Calculated properties

At the r2SCAN-D4//ωB97X-D3(BJ) level, the gas-phase protolysis Ni(acac)2 + HN(CH3)2 → Ni(N(CH3)2)(acac) + Hacac (Hacac: acetylacetone (enol), acac: acetylacetonate) (remark: the same calculation in ωB97M-V missed its lab check on transition metals' reaction enthalpies; a ground state's spin is unsure) shows an enthalpy change from reactants to products at 298 K of 94.0 kJ/mol.

According to PW6B95-D3(BJ)//ωB97X-D3(BJ), the gas-phase ligand exchange Mo(CH2CHCH2)Cp(CO)2 + SiH2I2 → MoCpI(CO)2 + SiH2ICH2CHCH2 (remark: not checked against measurements) has an enthalpy change from reactants to products at 298 K of 66.8 kJ/mol.

According to r2SCAN-D4//ωB97X-D3(BJ), the gas-phase silylation Rh(Me-amd)(CO)2 + Si2H6 → Rh(SiH3)(CO)2 + SiH3N(C(CH3)(NCH3))(CH3) (Me-amd: N,N'-dimethylacetamidinate) (remark: not checked against measurements) has an enthalpy change from reactants to products at 298 K of 45.2 kJ/mol.

According to r2SCAN-D4//ωB97X-D3(BJ), the gas-phase insertion reaction of SiHCl with Ta(CH3)3Cl2 giving Ta(SiHCl2)(CH3)3Cl (remark: the same calculation in ωB97M-V missed its lab check on transition metals' reaction enthalpies) has an enthalpy change from reactants to products at 298 K of -134.0 kJ/mol.

At the PW6B95-D3(BJ)//ωB97X-D3(BJ) level, the gas-phase reaction of RhH(PF3)3 with N2H4 giving the oxidative-addition product RhH(NH2)2(PF3)3 (remark: the same calculation in ωB97M-V missed its lab check on transition metals' reaction enthalpies; a species has a lower, rearranged form; a species is a high-lying quintet, not what would really form) shows an enthalpy change from reactants to products at 298 K of 371.5 kJ/mol.

At the PBE0-D3(BJ)//ωB97X-D3(BJ) level, the gas-phase ligand exchange Rh(EtCp)(CO)2 + Al(CH3)3 → Rh(CH3)(CO)2 + Al(EtCp)(CH3)2 (remark: not checked against measurements) shows an enthalpy change from reactants to products at 298 K of 149.2 kJ/mol.

At the PBE0-D3(BJ)//ωB97X-D3(BJ) level, the homogeneous gas-phase protolytic reaction between SiF(OCH3)3 and CH3OH producing Si(OCH3)4 and HF shows an enthalpy change from reactants to products at 298 K of 35.8 kJ/mol.

According to PW6B95-D3(BJ)//ωB97X-D3(BJ), the gas-phase protolysis Al(CH3)(OH)Cl + H2O → Al(OH)2Cl + CH4 has an enthalpy change from reactants to products at 298 K of -125.4 kJ/mol.

At the PBE0-D3(BJ)//ωB97X-D3(BJ) level, the homogeneous gas-phase protolytic reaction between TaBr3Cl2 and HCl producing TaBr2Cl3 and HBr (remark: the same calculation in ωB97M-V missed its lab check on transition metals' reaction enthalpies) shows an enthalpy change from reactants to products at 298 K of -0.5 kJ/mol.

According to PBE0-D3(BJ)//ωB97X-D3(BJ), the homogeneous gas-phase protolytic reaction between Ta(CH3O)Br4 and CH3OH producing Ta(CH3O)2Br3 and HBr (remark: the same calculation in ωB97M-V missed its lab check on transition metals' reaction enthalpies) has an enthalpy change from reactants to products at 298 K of -27.8 kJ/mol.

According to PBE0-D3(BJ)//ωB97X-D3(BJ), the homogeneous gas-phase protolytic reaction between PtHF5 and H2 producing PtH2F4 and HF (remark: the same calculation in ωB97M-V missed its lab check on transition metals' reaction enthalpies; a species has a lower, rearranged form; strong spin-orbit coupling is left out) has an enthalpy change from reactants to products at 298 K of -450.8 kJ/mol.

At the CCSD(T)//ωB97X-D3(BJ) level, the homogeneous gas-phase protolytic reaction between SiF2(OH)2 and H2O producing SiF(OH)3 and HF shows an enthalpy change from reactants to products at 298 K of 38.3 kJ/mol.

According to r2SCAN-D4//ωB97X-D3(BJ), the gas-phase protolysis Pt(CH3O)(CH3)2Cp + CH3OH → Pt(CH3O)2(CH3)Cp + CH4 (remark: the same calculation in ωB97M-V missed its lab check on transition metals' reaction enthalpies) has an enthalpy change from reactants to products at 298 K of 15.5 kJ/mol.

At the CCSD(T)//ωB97X-D3(BJ) level, the ligand redistribution MoF6(g) + GeH4(g) → MoHF5(g) + GeH3F(g) (remark: not checked against measurements) shows an enthalpy change from reactants to products at 298 K of 59.1 kJ/mol.

According to PBE0-D3(BJ)//ωB97X-D3(BJ), the gas-phase reaction Mo(MeCp)(CO)(NO) + SiF(OH)(OSiH3)2 → MoH(OSiF(OSiH3)2)(MeCp)(CO)(NO) (second reactant: a molecular model of a silanol beside a fluoride; surface modeled: silica) (remark: not checked against measurements; the path may end in a higher isomer of the product) has an enthalpy change from reactants to products at 298 K of -125.7 kJ/mol.

According to PW6B95-D3(BJ)//ωB97X-D3(BJ) (ωB97X-V for some structures), the gas-phase reaction Ru(C2H5)Cp(CO)2 + Si(CH3)(OSiH3)3 → Ru(C2H5)(CH3)(CO)2 + Si(OSiH3)3(cyclo[CHCHCHCHCH]) (second reactant: a molecular model of a methyl; surface modeled: a low-k organosilicate) (remark: not checked against measurements) has an enthalpy change from reactants to products at 298 K of 235.6 kJ/mol.

According to PW6B95-D3(BJ)//ωB97X-D3(BJ), the gas-phase protolysis TiCpCl3 + HBr → TiCpBrCl2 + HCl (remark: the same calculation in ωB97M-V missed its lab check on transition metals' reaction enthalpies) has an enthalpy change from reactants to products at 298 K of -3.1 kJ/mol.

At the PW6B95-D3(BJ)//ωB97X-D3(BJ) level, the gas-phase abstraction Ru(CH2CHCH2)2(cod) + H → Ru(cyclo[CH2CH2CHCHCH2CHCHCH])(CH2CHCH2)2 + H2 (cod: 1,5-cyclooctadiene) (remark: the same calculation in ωB97M-V missed its lab check on transition metals' reaction enthalpies) shows an enthalpy change from reactants to products at 298 K of -38.1 kJ/mol.

According to CCSD(T)//ωB97X-D3(BJ), the homogeneous gas-phase protolytic reaction between MoO(CH3O)Cl3 and CH3OH producing MoO(CH3O)2Cl2 and HCl (remark: the same calculation in ωB97M-V missed its lab check on transition metals' reaction enthalpies) has an enthalpy change from reactants to products at 298 K of -30.5 kJ/mol.

According to PBE0-D3(BJ)//ωB97X-D3(BJ), the ligand redistribution Si(CH3)(OCH3)3(g) + Al(CH3)3(g) → Si(CH3)2(OCH3)2(g) + Al(CH3O)(CH3)2(g) (remark: not checked against measurements) has an enthalpy change from reactants to products at 298 K of -30.9 kJ/mol.

According to PBE0-D3(BJ)//ωB97X-D3(BJ), the ligand redistribution WH3(O)Cl(g) + SiH4(g) → WH4(O)(g) + SiH3Cl(g) (remark: not checked against measurements) has an enthalpy change from reactants to products at 298 K of 109.5 kJ/mol.

According to PBE0-D3(BJ)//ωB97X-D3(BJ), the gas-phase reaction Hf(MeCp)2(CH3)2 + SiH3OSiOSiH3 → Hf(Si(CH3)(OSiH3)2)(MeCp)2(CH3) (second reactant: a molecular model of a twofold Si, which is a silylene; surface modeled: silica) (remark: not checked against measurements) has an enthalpy change from reactants to products at 298 K of -187.6 kJ/mol.

According to ωB97M-V//ωB97X-D3(BJ), the gas-phase ligand exchange Pt(CH3)2(cod) + GeH4 → PtH(CH3)(cod) + GeH3CH3 (cod: 1,5-cyclooctadiene) (remark: not checked against measurements) has an enthalpy change from reactants to products at 298 K of -23.4 kJ/mol, a Gibbs free energy of the products relative to the reactants at 100 °C and 1 bar of -33.3 kJ/mol, a Gibbs free energy of the products relative to the reactants at 200 °C and 1 bar of -36.0 kJ/mol, a Gibbs free energy of the products relative to the reactants at 300 °C and 1 bar of -38.7 kJ/mol and a Gibbs free energy of the products relative to the reactants at 400 °C and 1 bar of -41.5 kJ/mol.

According to r2SCAN-D4//ωB97X-D3(BJ), the gas-phase abstraction Co(Me-amd)2 + H → Co(CH3NC(CH3)NCH2)(Me-amd) + H2 (Me-amd: N,N'-dimethylacetamidinate) (remark: the same calculation in ωB97M-V missed its lab check on transition metals' reaction enthalpies; spin-contaminated) has an enthalpy change from reactants to products at 298 K of -116.5 kJ/mol.

At the PBE0-D3(BJ)//ωB97X-D3(BJ) level, the abstraction reaction Al(C2H5)3 + CF3 → Al(CH3CH)(C2H5)2 + CHF3 in the gas phase shows an enthalpy change from reactants to products at 298 K of -52.4 kJ/mol.

At the PW6B95-D3(BJ)//ωB97X-D3(BJ) level, the abstraction reaction Nb(CH3O)5 + NH2 → Nb(CH3O)4(HCHO) + NH3 in the gas phase (remark: the same calculation in ωB97M-V missed its lab check on transition metals' reaction enthalpies) shows an enthalpy change from reactants to products at 298 K of -65.9 kJ/mol.

At the PW6B95-D3(BJ)//ωB97X-D3(BJ) level, the gas-phase insertion MoH2(EtCp)2 + SiF2 → MoH(SiHF2)(EtCp)2 (remark: the same calculation in ωB97M-V missed its lab check on transition metals' reaction enthalpies) shows an enthalpy change from reactants to products at 298 K of -209.9 kJ/mol.

According to r2SCAN-D4//ωB97X-D3(BJ), the ligand redistribution MoF5(g) + SiH2Cl2(g) → MoHF4(g) + SiHCl2F(g) (remark: not checked against measurements) has an enthalpy change from reactants to products at 298 K of -43.4 kJ/mol.

At the ωB97M-V//ωB97X-D3(BJ) level, the gas-phase silylation MnCp2 + SiH4 → Mn(SiH3)Cp + CpH (remark: not checked against measurements; a ground state's spin is unsure) shows an enthalpy change from reactants to products at 298 K of 101.4 kJ/mol, a Gibbs free energy of the products relative to the reactants at 100 °C and 1 bar of 88.2 kJ/mol, a Gibbs free energy of the products relative to the reactants at 200 °C and 1 bar of 84.3 kJ/mol, a Gibbs free energy of the products relative to the reactants at 300 °C and 1 bar of 80.5 kJ/mol and a Gibbs free energy of the products relative to the reactants at 400 °C and 1 bar of 76.7 kJ/mol.

According to PBE0-D3(BJ)//ωB97X-D3(BJ), the gas-phase oxidative addition Rh(EtCp) + CH4 → RhH(EtCp)(CH3) (remark: the same calculation in ωB97M-V missed its lab check on transition metals' reaction enthalpies) has an enthalpy change from reactants to products at 298 K of -64.1 kJ/mol.

At the r2SCAN-D4//ωB97X-D3(BJ) level, H2S oxidative addition at the (acac)Rh fragment to form (acac)RhH(SH) in the gas phase (acac: acetylacetonate) (remark: the same calculation in ωB97M-V missed its lab check on transition metals' reaction enthalpies; a ground state's spin is unsure) shows an enthalpy change from reactants to products at 298 K of -203.6 kJ/mol.

According to r2SCAN-D4//ωB97X-D3(BJ), the ligand redistribution MoCl4(g) + GeH4(g) → MoHCl3(g) + GeH3Cl(g) (remark: not checked against measurements) has an enthalpy change from reactants to products at 298 K of 48.6 kJ/mol.